Simulation summary

When a Zn atom (bonded to 3 O and 1 H; to 4 O without the defect; 1.80 Å from the defect) at an O vacancy holding one H (charge -1; as H on metal; the missing O was bonded to 1 Ga and 3 Zn; nearest metals Zn at 1.6 Å, Zn at 1.8 Å, Ga at 1.9 Å, Zn at 2.0 Å and In at 3.4 Å) in amorphous InGaZnO₄ (a-InGaZnO₄) is calculated with r²SCAN (remark: not checked against measurements; a learned potential made the glass; metals trap two of the electrons, and in HSE06 such forms are almost never as stable as charge +1; without the cell's charged background, about 0.2 eV higher per unit of positive charge; with the core hole its sign may differ), the initial-state Zn 1s core-level binding energy shift relative to the Zn average in the defect-free film is 0.69 eV and the initial-state Zn 1s core-level binding energy shift relative to the same atom in the defect-free structure is 0.49 eV.

When a C atom (in C10H14CuO4; bonded to H and 2 C, and to Cu of the surface) of the adsorbed product of the step Cu(acac)2 → Cu(acac)* + acac* on bare Cu(111) (coverage 1.14 per nm²) is calculated with r2SCAN+rVV10 (remark: the product may have lower forms), the internuclear distance of the carbon-hydrogen bond is 1.09 angstrom, the C-C bond distance is 1.44 angstrom, the bond length between adsorbate C and surface Cu is 2.25 angstrom and the height along the surface normal, measured from the adsorbate-free slab's topmost heavy atom is 2.4 angstrom.

When a single H trapped at an O vacancy in amorphous In–W–O with an In:W cation ratio of 5:1 (charge +1, with H bonded to W at 1.84 Å, W at 1.90 Å, and 2.24 Å from the nearest O) is calculated with r²SCAN (remark: a learned potential made the glass; this method's wavenumbers just missed their lab check), the maximum harmonic vibrational wavenumber of H is 1906 cm^-1 and the Bader charge of H is -0.48 e.

When the reaction SiH₃OC(CH₃)(CHC(CH₃)(O))* ⟶ acac* + SiH₃* on a NiSi(010) slab terminated by Ni and Si (cell axes ordered b < a < c) (acac: acetylacetonate) is calculated with r2SCAN+rVV10//rev-vdW-DF2 (remark: the same calculation in rev-vdW-DF2 missed its lab check; a lower, chelated state may have been missed), the Ea from the adsorbed reactant is 0.88 eV.

We ran optB86b-vdW on r2SCAN geometries on a chromium-on-molybdenum substitution in hexagonal MoP [#187] (remark: not checked against measurements) and found that its solution energy of Cr relative to bulk Cr and bulk Mo is 0.54 eV.

When the band of the antisymmetric stretch of H bonded to B and Mo (mixed with the symmetric stretch of H bonded to B and Mo; one mode per cell) at the reacting site after the step BH3 → BH2* + H* on clean Mo(110) (1.1 nm² cell) is calculated with rev-vdW-DF2 (remark: such values missed their lab check in r2SCAN+rVV10; the product may have lower forms), the harmonic normal-mode frequency is 1045 cm^-1.

We ran r2SCAN+rVV10 on a Si atom (in a molecule with no bond to the surface; bonded to O and 3 C) of intact adsorbed SiMe3(OMe) on hydroxylated α-Al₂O₃(0001) slab carrying 15.3 bridging OH groups per square nanometer of surface (coverage 0.73 per nm²) and found that its internuclear distance of the silicon-oxygen bond is 1.67 angstrom, its shortest Si–C bond is 1.86 angstrom, its largest bond length d(Si–C) is 1.87 angstrom and its height along the surface normal, measured from the adsorbate-free slab's topmost heavy atom is 3.6 angstrom.

We ran LC-ωPBE-D3(BJ)/SMD//B3LYP-D4 with no outer waters on the aqueous conversion of [Bi(C2H8N2)(OH)(H2O)4]²⁺ (distorted pentagonal bipyramidal, singlet, ligand bound by 2 amine N) to [Bi(C2H8N2)(OH)(H2O)2]²⁺ (square pyramidal, singlet, ligand bound by 2 amine N) (balanced by liquid water; ligand, in any protonation state: ethylenediamine) (remark: not checked against measurements) and found that its Gibbs energy change under standard-state conditions at 25 °C is -20.4 kJ/mol.

When the reaction O-Mn(iPr-amd)* + NH3 → O-Mn(NH2)* + HiPr-amd (co-reactant's ligand exchange; following O-H* + Mn(iPr-amd)2 → O-Mn(iPr-amd)* + HiPr-amd; the grafted Mn is bonded to one O and one OH of the surface; iPr-amd = N,N'-diisopropylacetamidinato) on hydroxylated α-cristobalite SiO₂(101) with 4.9 single silanols per nm² (1.63 nm² cell) is calculated with rev-vdW-DF2//r2SCAN+rVV10 (remark: r2SCAN+rVV10 missed its lab check on barriers; a barrierless path may exist), the forward reaction barrier from the adsorbed state is 0.86 eV, the TS energy vs. separated reactants is 0.03 eV and the backward barrier from the adsorbed products is 0.05 eV.

We ran HSE on Ga vacancy point defect near the junction of InP(001) and In₀.₅Ga₀.₅As lattice-coherent with it in the plane (5.2 Å into the In0.5Ga0.5As from interface 1, at a site bonded to 4 As) (remark: one site in one model) and found that its net magnetic moment (spin only) in charge state -2 is 1 Bohr magnetons, its d(As–As), shortest across the vacancy in the -2 charge state is 3.45 angstrom and its largest atomic Hirshfeld spin population, on As, charge state -2 is 0.26 Bohr magnetons.

When Ga on Si's site near the interface of SiO2 on the polar faces of GaN (1.3 Å into the amorphous SiO2 from interface 2, the N face, (000-1), of GaN against SiO2, at a site bonded to 1 N + 3 O) is calculated with HSE (remark: one site in one model; a metastable level; involves a charge at which the stack's own anions bond to each other; this method missed its lab check), the +1/0 trap level above the GaN valence band edge is 1.56 eV, the (+1/0) charge transition level below the CBM of GaN is 1.65 eV, the defect level (+1/0) above EV of a-SiO₂ is 2.61 eV and the energy from the +1/0 transition level up to the amorphous SiO₂ CBM is 4.86 eV.

We ran ωB97M-V/SMD//B3LYP-D4 on the third transition state (TS3) on the pathway in which HF₂⁻ attacks GaCl₂(H₂O)-NHGa(OH)₂(H₂O) (a cluster representing GaN) in water and cleaves its Ga–N bond (3 further explicit waters, etchant at 1 mol/L, a path on which the metal first binds the new group; at this point: Ga-N breaks) and found that its Wiberg bond index (WBI) for the Ga-N bond to the departing group is 0.07, its IAO net charge q(Ga) of the central atom is 1.12 e and its IAO atomic charge on the departing N atom is -1.01 e.

When the recoil ejection of Ge from the surface of bare rutile GeO2(110) (kick along the outward normal to the Ge atom, which has 6 Ge-O bonds to the surface and lies 1.09 Å below the highest atom, 1.07 nm² cell at 0 K) is calculated with HSE06 on r2SCAN geometries (remark: not checked against measurements), the frozen-geometry removal energy E_rem of neutral Ge is 16.07 eV.

We ran r2SCAN ΔSCF on r2SCAN+rVV10 geometries on a C atom (bonded to 3 F and C; one of 2 alike) of intact adsorbed hexafluoroacetylacetone (enol) on clean hexagonal La₂O₃(0001) (coverage 0.83 per nm²) (remark: its lab check passed, but had no case like this; a little less sure, as it converged slowly) and found that its C 1s binding energy (referenced to the vacuum level of the adsorbate-free surface, calibrated to one measured line) is 296.73 eV.

We ran r²SCAN on a Ga atom (bonded to 4 O; to 5 O without the defect; 3.79 Å from the defect) at an O vacancy holding one H (charge -1; as H on metal; the missing O was bonded to 1 In, 1 Ga and 2 Zn; nearest metals Zn at 1.8 Å, Zn at 1.9 Å, Ga at 2.1 Å, In at 2.4 Å and In at 3.4 Å) in a-InGaZnO (In:Ga:Zn = 2:3:1) (remark: such values missed their lab check; a learned potential made the glass; metals trap two of the electrons, and in HSE06 such forms are almost never as stable as charge +1) and found that its C_Q(⁷¹Ga) is -6.2 MHz and its quadrupolar asymmetry parameter ηQ is 0.64.

We ran optB86b-vdW on r2SCAN geometries on a lanthanum-on-niobium substitution in hexagonal NbN [#187] (rich limits set by the pure elements or spontaneous vacancies, ignoring other compounds) (remark: not checked against measurements) and found that its solution energy of La under Nb-rich conditions, relative to bulk La is 3.78 eV and its solution energy of La under N-rich conditions, relative to bulk La is 1.11 eV.

When the gas-phase dissociative ionization e⁻ + P(iPr)3 → P(iPr)2 + iPr⁺ + 2 e⁻ is calculated with PBE0-D3(BJ)//ωB97X-D3(BJ) (remark: not checked against measurements), the 0 K thermochemical threshold energy is 9.98 eV.

We ran optB88-vdW//rev-vdW-DF2 on the reaction CH3* → CH2* + H* on Si-terminated PtSi(011) (axes b < a < c) precovered with 3.8 CH3 per nm² (1.58 nm² cell) (remark: the same calculation in rev-vdW-DF2 missed its lab check on clean surfaces' barriers) and found that its Ea from the adsorbed reactant is 1.88 eV, its transition-state energy relative to the separately adsorbed products is 1.10 eV and its change in transition-state energy from the clean surface, with both energies relative to the gas is 0.03 eV.

When a hafnium-on-magnesium substitution in MgO (charge 0, spin 1, about C2h symmetry, nucleus: O with 5 Mg at 2.02 to 2.18 Å and 1 Hf at 2.22 Å, 2.22 Å from the atom with the most spin, mean of 2 alike) is calculated with r2SCAN on HSE06 geometries (remark: in a test radical the isotropic part was over 25% off the all-electron value), the ¹⁷O isotropic hyperfine coupling constant is -17.7 MHz and the axial component of the ¹⁷O hyperfine tensor, (A∥ − A_iso)/2 is 2.14 MHz.

We ran HSE06 ΔSCF on r2SCAN geometries on the phosphorus-aluminum pair (P_Si–Al_Si) in zircon-type ZrSiO₄ (charge 0, atom: O with 1 P at 1.54 Å and 2 Zr at 2.22 to 2.37 Å, 1.5 Å from the defect) (remark: such values missed their lab check) and found that its O 1s binding energy shift with respect to the pristine bulk is 1.13 eV.

We ran RPBE//rev-vdW-DF2 on the surface reaction Si(CH₃)₂(CHCH₂)* → Si(CH₃)₂* + CH₂CH* on θ-phase CuAl₂(101) (Al/Cu termination) and found that its Ea from the adsorbed reactant is 0.38 eV.

When the reaction Ta(CH₃)₃Cl₂* → Ta(CH₃)₃Cl* + Cl* on Si-terminated TaSi₂(101̄2) precovered with 6.5 CH₃ per nm² (1.53 nm² cell) is calculated with harmonic transition-state theory on optB88-vdW//rev-vdW-DF2 (remark: the same calculation in rev-vdW-DF2 missed its lab check on clean surfaces' barriers; the surface itself rearranges; the saddle has no imaginary mode on a rigid slab; the layer rearranges into a higher form than its reference, and a lower one may exist; may be too fast, as any rise to the separated fragments isn't counted), the log10 of the forward rate coefficient in s⁻¹ at 200 °C is -13.3, the log10 of the forward rate coefficient in s⁻¹ at 300 °C is -9.6 and the log10 of the forward rate coefficient in s⁻¹ at 400 °C is -7.1.

We ran r2SCAN with HSE06 band edges on Sr on Ga's site in CuAu-ordered GaAlAs2 [P-4m2] (an ordered alloy) (remark: a further charge may be stable; this method missed its lab check) and found that its most positive stable charge state is 0.00 e and its minimum stable charge q_min is -1 e.

When a Ga atom (neighbours O at 1.82, 1.85, 1.90 and 1.91 Å; nearest metal Ga at 3.02 Å; 2.16 Å from the defect) at an O vacancy (charge +2; the missing O was bonded to 2 Ga and 2 Zn; nearest metals Ga at 2.2 Å, Zn at 2.4 Å, Ga at 2.4 Å, Zn at 2.7 Å and Zn at 2.8 Å) in amorphous Ga-Zn-O with Ga:Zn = 2:1 is calculated with HSE06 ΔSCF on r2SCAN geometries (remark: not checked against measurements; a learned potential made the glass; without the cell's charged background, about 0.2 eV higher per unit of positive charge), the EB(Ga 2p) − ⟨EB(Ga 2p, defect-free film)⟩ is 0.71 eV.